elementary step SiH₂Cl₂* → SiHCl₂* + H* on the Si-terminated (110) surface of Mo₃Si at a preadsorbed Si coverage of 8.9 nm⁻², A = 1.35 nm²
functional: optB88-vdW//rev-vdW-DF2
remark: the same calculation in rev-vdW-DF2 missed its lab check on clean surfaces' barriers
activation energy (E_a) relative to the adsorbed reactant state: 0.38 eV
reverse activation barrier from the separately adsorbed products: 1.16 eV
E_a,app (from the gas-phase reactant): -0.17 eV